Calculated properties

GW (G0W0 from r2SCAN) run on (100) monoclinic Ag2Al2SSe3 surface in No. 5, 5.4 Å thick film finished: theoretical E_gap = 3.93 eV
HSEsol run on (010) orthorhombic LaPTe surface in No. 62, 8.0 Å thick film finished: theoretical E_gap = 0.41 eV
HSE06 hybrid DFT run on tetragonal CaPdCuGa2 in No. 119 finished: theoretical E_gap = 0.00 eV
DFT (PBEsol) run on orthorhombic ScNiGa in No. 74 finished: theoretical E_gap = 0.00 eV